[ωB97M-V//ωB97X-D3(BJ)] gas-phase dissociation Co(CO)(NO)(OH2)⁻ (in loosely held pieces) → Co(NO)(OH2)⁻ (as loosely held pieces) + CO (remark: not checked against measurements; unsure, as CCSD(T) disagrees; spin-contaminated): ΔE_diss(0 K) = 1.76 eV
[ωB97M-V//ωB97X-D3(BJ)] gaseous GaF2, name: gallium difluoride (remark: not checked against measurements): vertical ionisation energy (VIE) = 10.50 eV, IE_ad = 9.26 eV, vertical first electron affinity = 2.47 eV, adiabatic electron affinity = 2.93 eV, anion VDE = 3.34 eV
[HSE06 on r2SCAN geometries] amorphous form of Ga2O3, O atom (bonded to 3 Ga; 3.74 Å from the defect) at an O vacancy holding one H (charge -1; as H on metal; the missing O was bonded to 3 Ga; nearest metals Ga at 1.6 Å, Ga at 1.9 Å, Ga at 2.4 Å, Ga at 3.2 Å and Ga at 3.5 Å) (remark: such values missed their lab check; a learned potential made the glass; metals trap two of the electrons, and in HSE06 such forms are almost never as stable as charge +1; the sign means little, as η is near 1): ¹⁷O NMR quadrupolar coupling parameter C_Q = -5.08 MHz
[r2SCAN ΔSCF on r2SCAN+rVV10 geometries] 1 ML H(fcc)/Ru(0001), surface Ru atom (bonded to 2 H and 9 Ru, and to N of the adsorbate; 0.1 Å above the adsorbate-free surface's top heavy atom; one of 2 alike) beside intact adsorbed NH2, adsorbed at an areal density of 0.99/nm² (remark: at best metastable, as a reacted form is lower; a bond of the surface opens): E_B(Ru 3d5/2) (E_F = 0, calibrated to one experimental line) = 280.00 eV, Ru 3d5/2 binding energy shift relative to the substrate peak = 0.00 eV, Ru 3d5/2 initial-state shift vs. the substrate line = 0.00 eV, core-hole screening contribution to the Ru 3d5/2 BE shift relative to the substrate signal = 0.00 eV
[BEEF-vdW on rescaled rev-vdW-DF2 geometries] Al substituting for one Cu atom at a depth of 1.8 Å in Cu(100) (remark: the same calculation in rev-vdW-DF2 missed its lab check on pure metals): formation energy of substitutional Al on the Cu site (referenced to the elemental solids) = -0.60 eV, energy change on moving the impurity to this site from an equivalent site 5.4 Å below the surface = 0.09 eV
[r2SCAN+rVV10] initially bare amorphous InGaZnO4 slab with 0.9 O/nm² removed and 2 F added in place of each, removal of one surface atom as ZnF2(g), simulation cell with a 1.16 nm² cross-section parallel to the surface (remark: not checked against measurements; an upper bound; one patch of a glass that a learned potential made): lowest-energy removal cost among the sites examined, any ligands taken off the surface = 5.08 eV
[r2SCAN meta-GGA] Th at the coincidence interface of Ir(111) with bcc Ta(110), substituting on the most open Ir site, one solute atom per 0.77 nm², matched at 6:5 surface cells, rotated by 19.5°, Ta strained by 0.8% and -1.3% (remark: not checked against measurements; an idealized interface, with no sites tried inside the Ta): energy of the segregated solute minus that of the solute on a substitutional site in bulk Ir = 0.54 eV
[r2SCAN+rVV10//rev-vdW-DF2] the reaction cyclo[CCCH2CH2CCCH2CH]* → cyclo[CCCH2CHCCCHCH2]* + H* on Ir(211) (remark: not checked against measurements): surface reaction energy ΔE, each adsorbate in its own cell = -0.29 eV
[B3LYP-D4/C-PCM] the first transition state in the aqueous oxidation of the Si-Si bond of SiH2(OH)-SiH2BH3⁻ (a cluster model of boron-doped silicon) by peracetic acid, 3 further explicit waters, etchant at 1 mol/L, multistep oxidation; at this point: Si-O forms: Si–Si_LG distance (LG: leaving group) = 2.355 Å, modulus of the imaginary frequency ω_i = 80 cm⁻¹, Si-O distance (forming bond) = 2.284 Å, angle between the incoming and leaving groups at the reaction center = 83 °
[r2SCAN on HSE06 geometries] alpha-quartz SiO2 in P3221, Sn on Si's site, charge -1, spin 1/2, about C1 symmetry, nucleus: O with 1 Si at 1.57 Å and 1 Sn at 1.99 Å, 1.99 Å from the atom with the most spin (remark: a lower, rearranged state exists): ¹⁷O NQCC = -4.89 MHz, Voronoi atomic spin population ρ = 0.021 electrons
[ωB97M-V/SMD//B3LYP-D4 with no outer waters] aqueous conversion of [Zn(H3SiO4)(OH)(H2O)4] (octahedral, singlet, ligand bound by 1 O, protonated at O ×3) to [Zn(H3SiO4)(OH)(H2O)3] (trigonal bipyramidal, singlet, ligand bound by 1 O, protonated at O ×3), balanced by liquid water; ligand, in any protonation state: silicate (remark: not checked against measurements): standard ΔG at 25 °C = -1.9 kJ/mol
[detailed balance with unit sticking on rev-vdW-DF2] Al(C2H5)3 adsorbed on Al-terminated γ-TiAl(110) (remark: this method missed its lab check on binding energies; some starts fell apart, so it may be short-lived): log10 of the thermal desorption rate constant k_des in s⁻¹ at 200 °C = 7.3, log10 of the thermal desorption rate constant k_des in s⁻¹ at 300 °C = 9.3, log10 of the thermal desorption rate constant k_des in s⁻¹ at 400 °C = 10.7
[r2SCAN meta-GGA] Ta-substituted Al site in an a-Al2O3 stack with TaN(001) electrodes on both sides and 4.8 more O per square nanometre, 2.4 Å from the electrode's outer plane at interface 1, at a site bonded to 4 O, 8.0×10¹³ per cm² (remark: one site in one model; includes a wider rearrangement of the stack; not checked against measurements): formation energy at the electrode's Fermi level (against bcc Ta and fcc Al) = 1.07 eV
[r2SCAN+rVV10//rev-vdW-DF2] the reaction HCOOH* → CHOH* + O* on Mo(110) (remark: not checked against measurements): surface reaction energy ΔE, each adsorbate in its own cell = -1.21 eV
[r2SCAN+rVV10] hydrogen-terminated silicon (100)-(2×1) with one hydrogen atom at each end of every dimer, gain peak (mostly the Si-H stretch of SiH bonded to three Si) in the infrared difference spectrum (after less before, reacting groups only, field normal to the surface, 20 cm-1 line width) of the step Si-H* + HfI4 → Si-HfI3* + HI, cell covering 1.2 square nanometres (remark: not checked against measurements; this method's intensities are noisy on Si and Ge, and weak ones by twofold or more; the product may have lower forms): IR intensity gained per cell (single-line equivalent at equal height) = 5.0 km/mol
[r2SCAN meta-GGA] amorphous form of In2O3, H atom (of a hydroxyl; nearest O at 0.993 and 1.74 Å; its O has In at 2.27 Å (which has 4 O), In at 2.32 Å (5 O), In at 2.34 Å (5 O)) at interstitial H (charge -1; as a hydroxyl; nearest metals In at 2.6 Å, In at 2.7 Å, In at 2.8 Å, In at 2.8 Å and In at 3.1 Å) (remark: such values missed their lab check, which had only other elements; a learned potential made the glass; it may ionize in a larger cell; metals trap two of the electrons, and in HSE06 such forms are almost never as stable as charge +1; includes a lasting rearrangement of the glass): C_Q(²H) = 0.212 MHz, asymmetry η_Q of the quadrupole coupling tensor = 0.04
[rev-vdW-DF2 on r2SCAN+rVV10 geometries] amorphous SiBCN with 8 at.% H (Si28B24N54C8H10 model), one He atom, at the minimum-energy site of one simulation cell, centre 3.25 Å from the closest atom of the guest-free glass, closest contact He···N = 3.25 Å (remark: not checked against measurements; the glass is a bond-switching model): gas insertion energy E_ins (w.r.t. the free gas, negative for binding) = -0.05 eV
[transition-state theory on optB88-vdW//r2SCAN+rVV10] bare C54-phase TiSi2(001), reaction Hf(NEtMe)4 → C12H31HfN4* + H* (by C-H scission, with further changes of bonds; Hf(NEtMe)4 = tetrakis(ethylmethylamido)hafnium), 1.57 nm² surface unit cell, gas-phase pressure of 10 Pa (remark: r2SCAN+rVV10 missed its lab check on sticking probabilities; includes a rearrangement of the surface; other bonds change too; the slab has a lower form): Arrhenius E_a of the reaction from the adsorbed state at 250 °C = 1.01 eV, log10(k/s⁻¹) from the adsorbed state at 250 °C = 1.9
[RPBE ΔSCF on r2SCAN+rVV10 geometries] bare TiN(100), Si atom (bonded to O and 3 C) of intact adsorbed SiMe3(OEt), coverage 0.86 per nm² (remark: not checked against measurements; the hole is probably overscreened in this small cell): core-level Si 2p3/2 binding-energy shift (relative to Si bonded to O and 3 C in gaseous SiMe3(OEt), after adding the adsorbate-free surface's work function) = -0.81 eV
[GGA-PBEsol] AlN(0001) with Al on-top site coverages θ(OH) = 0.75 and θ(H2O) = 0.25, band of the O-H stretch of hydrogen-bonded OH2 bonded to Al (the 2nd highest in wavenumber of 6 such; one mode per cell), cell covering 1.0 square nanometres (remark: the slab has an unscreened polarization field): harmonic frequency = 2787 cm⁻¹
[r2SCAN meta-GGA] RuAl in Pm-3m, self-supporting film (orientation (110), thickness 0.63 nm), thickness: 3 atomic layers, top-side adsorbate: ordered Cl at 7.9 atoms/nm², temperature: 300 K, transport direction: [001] (remark: not checked against measurements; magnetic here, unlike the bulk, perhaps spuriously; functionals differ widely on its moments; the adsorbed atoms are so close that they probably repel and overlap): conductance per unit width in the ballistic limit = 7.11 G₀/nm, ballistic conductance per unit cross-sectional area = 0.871 ×10¹⁵ S/m², Sharvin conductance per unit area relative to the bulk value = 0.687, σ/σ_bulk (same constant τ) = 0.575, majority-spin ballistic conductance fraction G_maj/(G_maj + G_min) = 51 %, ballistic conductance relative to the clean film along the same crystal direction = 0.850
[transition-state theory on rev-vdW-DF2//r2SCAN+rVV10] amorphous TiO2 with 4.1 OH per nm², reaction Ru(tmm)(CO)3 → Ru(tmm)(CO)2* + CO (Ru(tmm)(CO)3 = tricarbonyl(trimethylenemethane)ruthenium) at a full inhibitor layer of pyridine (bound by pyridine + H* → C5H6N*; 1.4 per nm²), 1.46 nm² cell, gas at 10 Pa (remark: not checked against measurements; one patch of a glass that a learned potential made; the reference layer relaxed to a lower form; the separated products may be too high; with estimated vibrations): E_A (Arrhenius) for volatile product desorption at 250 °C = 0.18 eV, log10 of the rate coefficient for desorption of the gaseous product in s⁻¹ at 250 °C = 12.6
[rev-vdW-DF2] the reaction SiH3I* → SiH3* + I* on Si-terminated Mo3Si(110) (remark: not checked against measurements): surface reaction energy ΔE, each adsorbate in its own cell = -0.23 eV
[PBEsol on r2SCAN+rVV10 geometries] unsupported (110) nanosheet comprising 6 cationic layers of t-HfO2 (P42/nmc), top and bottom surfaces each with 3 H2O added per 26 Å², Miller indices of the 3.6 × 3.6 × 5.2 Å cell (remark: not checked against measurements): formation energy relative to monoclinic P21/c bulk and gas-phase H2O at 0 K = -50.4 meV per cation, E_rel of the parent crystal (reference: bulk monoclinic P21/c) = 134.8 meV per cation
[GGA-PBEsol] WAlB MAB phase, relaxed using the r2SCAN functional, c the shortest axis and b the longest: Sharvin conductance per unit area through the (001) plane = 0.327 ×10¹⁵ S/m², Sharvin conductance per unit area through the (100) plane = 0.454 ×10¹⁵ S/m², Sharvin conductance per unit area through the (010) plane = 0.202 ×10¹⁵ S/m², Sharvin conductance per unit area through the (110) plane = 0.445 ×10¹⁵ S/m², Sharvin conductance per unit area through the (101) plane = 0.394 ×10¹⁵ S/m², Sharvin conductance per unit area through the (011) plane = 0.322 ×10¹⁵ S/m²
[PBE0-D3(BJ)//ωB97X-D3(BJ)] gas-phase DEA reaction SbCl2I + e⁻ → SbClI + Cl⁻ (remark: not checked against measurements): 0 K thermochemical threshold energy = -0.25 eV
[LAK on r2SCAN geometries] amorphous In-Ga-Zn oxide (In:Ga:Zn = 2:1:1), O atom (bonded to 1 In and 2 Zn; 3.44 Å from the defect) at an O vacancy holding one H (charge -1; as H on metal; the missing O was bonded to 1 Ga and 2 Zn; nearest metals Zn at 1.6 Å, Ga at 1.6 Å, Zn at 2.2 Å, Zn at 2.6 Å and In at 3.3 Å) (remark: such values missed their lab check; a learned potential made the glass; the structure isn't a minimum in HSE06; it may ionize in a larger cell; metals trap two of the electrons, and in HSE06 such forms are almost never as stable as charge +1): ¹⁷O NMR quadrupolar coupling parameter C_Q = 4.37 MHz
[r2SCAN+rVV10] a free-standing (-111) film of 5 cation layers cut from monoclinic (P21/c) Hf0.5Zr0.5O2, Hf and Zr in alternate planes, with 4 HF taken up on each face per 44 Å² cell (remark: not checked against measurements; sensitive to the arrangement of H): mean bond length of F bound to 1 cation (at the face with the higher vacuum level) = 2.06 Å, mean Bader charge of F bound to 1 cation (at the face with the higher vacuum level) = -0.78 e, ⟨d_M–F⟩ for μ_2-F at the higher-E_vac surface = 2.19 Å, average partial charge (Bader) of F with cation coordination number 2 at the higher-vacuum-level termination = -0.77 e, ⟨d_M–F⟩ for μ_3-F at the higher-E_vac surface = 2.21 Å, average partial charge (Bader) of F with cation coordination number 3 at the higher-vacuum-level termination = -0.78 e
[rev-vdW-DF2] CO/CoSi(100), Co/Si-terminated surface, 1.17 nm² of surface per periodic cell: work function of the adsorbate-covered surface at 11.9 per nm² = 5.91 eV, mean net charge per adsorbate from Bader analysis, coverage 11.9 per nm² = -0.35 e
[PBEsol on r2SCAN+rVV10 geometries] parallel-plate capacitor of wurtzite-type Al0.67Sc0.33N(0001) with both Pt(111) plates grounded, 8 cation planes thick, ordered alloy with zigzag chains of the rarer cation, fcc Pt strained to fit the film, abrupt single-domain model, with Si in place of all the outermost cations at its top interface, polarized toward the top interface (remark: not checked against measurements; an electrode reconstructed): electric field across the film thickness (negative when opposing the polarisation) = 3.9 MV/cm
[HSE06 hybrid DFT] alpha-Al2O3 in R-3c, bromine substituting for oxygen (Br_O), overall spin moment 1 μB when the defect charge is +2, 0 μB when it is +1, metastable arrangement when it is +1 (remark: one charge is never the lowest (negative U); such values missed their lab check): full width at half maximum of the emission band at 0 K for electron capture at charge +2 = 0.70 eV
[PBEsol + defect scattering theory] TaSi2 in P6222, Ge on Si's site (remark: not checked against measurements): average residual resistivity per at.% over crystal directions, dilute limit = 0.928 μΩ cm per at.%